Formula & Symmetry & Case & Functional & Remark & Substitution energy [eV] \\
\hline
BaCaTi$_{2}$O$_{6}$ & Amm2, #38 & N-for-O substitution (3-fold site), 1 of 18 replaced & DFT (r2SCAN) & doubtful: it includes the strain energy of another functional's geometry & 5.29 \\
fluorite CaF$_{2}$ & - & O-for-F substitution, 1 of 32 replaced & SevenNet-l3i5 (machine-learned potential) & - & 4.00 \\
Sn$_{5}$S$_{2}$Se$_{3}$ & C2/m, #12 & As-for-S substitution, 1 of 6 replaced & PW91 & - & 1.00 \\
InGaO3 & Cm & Hg substituting for In (6-fold site), 1 in 6 & PET-OMat-S (machine-learned potential) & - & 4.61 \\
In4GaAlP6 & P1 & Pb substituting for In (site 1 of 4), 1 in 16 & DFT (r2SCAN) & doubtful: it includes the strain energy of another functional's geometry & 1.81 \\
BiSb$_{3}$Se$_{2}$Te$_{4}$ & Cm, #8 & I-for-Te substitution (site 1 of 4), 1 of 12 replaced & r2SCAN+D3(BJ) & doubtful: it includes the strain energy of another functional's geometry & 0.00 \\
CSiO$_{4}$ & I4$_{1}$md, #109 & As-for-O substitution (1-fold site), 1 of 16 replaced & DFT-LDA & doubtful: it includes the strain energy of another functional's geometry & 7.33 \\
Ir$_{4}$SiGe$_{3}$ & R3, #146 & Al-for-Si substitution, 1 of 4 replaced & PET-OMat-S (machine-learned potential) & - & -0.68 \\